{"compound": "(110)-oriented manganese gallate surface", "space_group": "C2/m, monoclinic", "system": "film thickness 14.3 Å", "method": "r2SCAN", "remark": "not the ground state", "net moment [μB/atom]": 0.71}
{"compound": "LaAgCuGe2", "space_group": "I-4m2, tetragonal", "system": "neutral interstitial La (La_i), supercell size: 25 atoms", "method": "HSE06", "density of states within about 0.4 eV of the Fermi level [states/eV per atom]": 0.241}
{"compound": "(100)-oriented MnNi2Zn surface", "space_group": "I4/mmm, tetragonal", "system": "film thickness 3.7 Å", "method": "HSE12s", "calculated band gap [eV]": 0.00}
{"compound": "LiMoOsAl", "space_group": "F-43m", "method": "MACE-MPA-0 (machine-learned potential)", "bulk modulus [GPa]": 218}
{"compound": "(010)-oriented CdZnS2 surface", "space_group": "Cm, monoclinic", "system": "film thickness 5.9 Å", "method": "r2SCAN", "electron affinity [eV]": 3.70}
{"compound": "Pd4In3Al", "space_group": "R3, rhombohedral", "system": "Zn at the In position (ZnIn), 1 out of 12", "method": "r2SCAN", "density of states within about 0.4 eV of the Fermi level [states/eV per atom]": 0.333}
{"compound": "AgCu2SbSe4", "space_group": "I-42m, tetragonal", "method": "SG4", "density of states within about 0.4 eV of the Fermi level [states/eV per atom]": 0.290}
{"compound": "Al8PAs5Sb2", "space_group": "Pm", "system": "neutral Al interstitial, 48-atom cell, from the pure elements", "method": "MS-B86bl", "remark": "doubtful: it includes the strain energy of another functional's geometry", "defect formation energy [eV]": 3.03}
{"compound": "Sc2TeSe", "space_group": "P6_3/mmc, hexagonal", "method": "HSE06", "calculated band gap [eV]": 0.00}
{"compound": "Cu8Ti3", "space_group": "C2/m", "method": "r2SCAN", "volume [Å³/atom]": 12.8}
{"compound": "Mn6FeGaN2", "space_group": "Fm-3m, cubic", "system": "neutral Ga antisite on the Fe site (GaFe), 40-atom cell, μ_i = μ_i(pure element)", "method": "PBEsol", "remark": "doubtful", "defect formation energy [eV]": -1.18}
{"compound": "(110)-oriented RuPt4Pd surface", "space_group": "P4/mmm, tetragonal", "system": "film thickness 7.7 Å", "method": "PET-OMat-S (machine-learned potential)", "surface energy [J/m2]": 2.04}
{"compound": "(110)-oriented Fe5Al4Si surface", "space_group": "P4/mmm, tetragonal", "system": "film thickness 8.0 Å", "method": "PBEsol", "mean distance to the nearest neighbour [Å]": 2.423, "distance between the film's outermost nuclei [Å]": 6.499, "shortest distance between two atoms [Å]": 2.326}
{"compound": "LiCoC4O4", "space_group": "P-43m, cubic", "system": "Rh at the Co position (RhCo), 1 out of 4", "method": "HSE06", "lattice constant a [Å]": 5.622, "mean distance from the doped site to its 4 nearest neighbours [Å]": 1.889, "change in volume per atom [%]": 2.484}
{"compound": "Cd2ZnSeSTe", "space_group": "Cm", "method": "r2SCAN", "remark": "doubtful: the gap is so narrow that the bands may be inverted", "mean electron mass [m_e]": 0.09}
{"compound": "Ca8AuBi5", "space_group": "I-4, tetragonal", "system": "neutral vacant Bi site (VBi) (site 1 of 2), supercell size: 28 atoms", "method": "r2SCAN", "remark": "doubtful", "calculated widest gap near the Fermi level [eV]": 0.410}
{"compound": "CaLaCo4P4", "space_group": "P4/mmm", "method": "PBEsol", "lowest optical phonon at the zone centre (negative if imaginary) [cm⁻¹]": 101.7}
{"compound": "BaAl2Te4", "space_group": "P4/nbm", "system": "(101) surface, 7.8 Å film", "method": "PBEsol", "ionization energy [eV]": 5.25}
{"compound": "Ta3Mo3S5NSe6", "system": "two-dimensional crystal, dopants far apart", "method": "r2SCAN+SOC", "density of states within about 0.4 eV of the Fermi level [states/eV per atom]": 0.455}
{"compound": "YbRu2Si2", "space_group": "I4/mmm, tetragonal", "system": "neutral vacant Si site (VSi), 25-atom cell, μ_i = μ_i(pure element)", "method": "HSE06", "remark": "doubtful: it includes the strain energy of another functional's geometry", "defect formation energy [eV]": 5.11}
{"compound": "ZrBrCl", "space_group": "R3m, rhombohedral", "system": "two-dimensional crystal, 2 monolayers", "method": "N12-SX", "remark": "doubtful", "electron affinity [eV]": 3.15}
{"compound": "Ga2Al3P4Sb", "space_group": "Imm2, orthorhombic", "system": "S at the P position (SP) (site 3 of 4), 1 out of 12", "method": "r2SCAN", "lattice constant a [Å]": 3.957, "lattice constant b [Å]": 3.983, "lattice constant c [Å]": 27.89, "mean distance from the doped site to its 4 nearest neighbours [Å]": 2.464, "change in volume per atom [%]": -0.084}
{"compound": "(10-10)-oriented LaPdCd surface", "space_group": "P-62m, hexagonal", "system": "film thickness 19.8 Å", "method": "MGGAC", "work function [eV]": 2.98}
{"compound": "IrNi5CuAu", "space_group": "Immm, orthorhombic", "method": "PBEsol", "mean distance from Au to its 12 nearest neighbours [Å]": 2.561}
{"compound": "MgCu2Zn10", "space_group": "P-1, triclinic", "method": "HSE06", "density of states within about 0.4 eV of the Fermi level [states/eV per atom]": 0.269}
{"compound": "InGaS2", "space_group": "I4/mcm", "system": "neutral Ga vacancy, 32-atom cell, from the pure elements", "method": "r2SCAN-L", "remark": "doubtful: it includes the strain energy of another functional's geometry", "defect formation energy [eV]": 3.61}
{"compound": "Sb2AsS2", "space_group": "C2/m, monoclinic", "system": "Si at the As position (SiAs), 1 out of 6", "method": "HSE06+D3(BJ)", "remark": "doubtful: it includes the strain energy of another functional's geometry", "substitution energy [eV]": 1.13}
{"compound": "LaAg3Zn2", "space_group": "P6/mmm, hexagonal", "system": "neutral interstitial La (La_i), 36-atom cell, μ_i = μ_i(pure element)", "method": "PBEsol", "remark": "doubtful: a label or description may not fit the structure that was computed", "defect formation energy [eV]": 1.58}
{"compound": "(110)-oriented CaMgGa2 surface", "space_group": "Fm-3m, cubic", "system": "film thickness 4.9 Å", "method": "SG4", "remark": "doubtful", "work function [eV]": 3.00}
{"compound": "(001)-oriented Cs4RuO4 surface", "space_group": "I4/m, tetragonal", "system": "film thickness 5.9 Å", "method": "BEEF-vdW", "remark": "not the ground state", "net moment [μB/atom]": 0.22}
{"compound": "La3CuSiS7", "space_group": "P6_3, hexagonal", "system": "Bi at the Si position (BiSi), 1 out of 4", "method": "r2SCAN", "net spin moment of the cell [μB]": 1, "largest spin moment on one atom [μB]": 0.203}
{"compound": "TiMo6Al", "space_group": "C2/m, monoclinic", "method": "r2SCAN", "lattice constant a [Å]": 9.891, "lattice constant b [Å]": 3.157, "lattice constant c [Å]": 8.860}